Simulation summary

We ran r2SCAN on Ti2CN (space group P4/mmm) and found that its averaged Ti self-IFC is 242 N/m, its averaged C self-IFC is 266 N/m and its averaged N self-IFC is 230 N/m.

When CuC10N3H9Cl2 (space group C2, No. 5) is calculated with r2SCAN+rVV10, the averaged Cu self-IFC is 175 N/m, the averaged C self-IFC is 809 N/m, the averaged N self-IFC is 699 N/m, the averaged H self-IFC is 235 N/m and the averaged Cl self-IFC is 60 N/m.

When IInTe (space group P2_1/c, No. 14) is calculated with r2SCAN+rVV10, the averaged In self-IFC is 118 N/m, the averaged Te self-IFC is 105 N/m and the averaged I self-IFC is 50 N/m.

We ran r2SCAN on BaF10Zr2 (space group C2/c, No. 15) and found that its averaged Ba self-IFC is 85 N/m, its averaged Zr self-IFC is 482 N/m and its averaged F self-IFC is 124 N/m.